Computed values

According to LDA on r²SCAN+rVV10 geometries, an antipolar Pbca Hf<sub>0.5</sub>Zr<sub>0.5</sub>O<sub>2</sub> (001) slab in vacuum (6 cation layers) (indexed on a 10.0 × 5.2 × 5.1 Å cell, Hf and Zr in alternate planes, bare, doped with 2 Gd for Hf and 1 O vacancy per 53 Å² cell, dopants in the middle layers) (remark: not checked against measurements; the doped film is only metastable; includes a rearrangement of a face) has a solution energy (taking up bixbyite Gd2O3 and giving off monoclinic HfO2) of 0.268 eV per Gd and a magnitude of the change on doping in the vacuum-level step of 0.46 eV.
According to LDA on r²SCAN+rVV10 geometries, a free-standing (111) film of 6 cation layers cut from polar orthorhombic (Pca21) ZrO2 (polar axis c, with 1 × (OH⁻ added on the positive face and H⁺ added on the negative face), doped with 2 Gd for Zr and 1 O vacancy per 46 Å² cell, dopants in the outermost cation layer at the polarization's negative face) (remark: not checked against measurements; includes a lasting rearrangement of the host) has a solution energy (taking up bixbyite Gd2O3 and giving off monoclinic ZrO2) of -0.570 eV per Gd.
According to r²SCAN+rVV10, the 6-cation-layer rutile (P42/mnm) TiO<sub>2</sub>(110) slab in vacuum (2×1 cell, bare, doped with 2 Gd for Ti and 1 O vacancy per 38 Å² cell, dopants in the middle layers) (remark: not checked against measurements) has a solution energy (taking up bixbyite Gd2O3 and giving off rutile TiO2) of 0.822 eV per Gd and a magnitude of the change on doping in the vacuum-level step of 0.73 eV.